Calculated properties

crystal	symmetry	method	remark	net magnetization [μB/atom]
TiMoTe4	Pmn21, #31	r2SCAN+D4	-	0.0
AuNb7S16	P2/c	r2SCAN+rVV10	the magnetic order is undecided	0.0
NaBi4S7	R-3m	r2SCAN+rVV10	the magnetic order is undecided	0.1
CoPd5	Cmmm	DFT-r2SCAN	-	0.7
K2PdAu2	Cmce, #64	optB86b-vdW	-	0.0
Er2ZnSe4	R-3m, #166	DFT-r2SCAN	4f moments left out	0.0
Ba2Nb4O6N	I4/mmm, #139	DFT-r2SCAN	-	0.0
CoMnO2	R-3m, #166	r2SCAN+U	-	0.0
Y2PtN2	I4/mmm, #139	r2SCAN+rVV10	-	0.0
α-Ge3N4	-	DFT-HSE06	-	0.0
BaLa2GeSe2	Pmma, #51	r2SCAN+rVV10	-	0.0
K2Ta3S6	P63/mcm, #193	DFT-r2SCAN	-	0.0
Ti3Co4Be7Si	R-3m, #166	DFT-r2SCAN	-	0.1
Ca3MgSe4	Cmmm, #65	r2SCAN+rVV10	-	0.0
tetragonal spinel Zn2TiO4	-	DFT-r2SCAN	-	0.0
Np2P2H	Ibam, #72	DFT-r2SCAN	-	1.4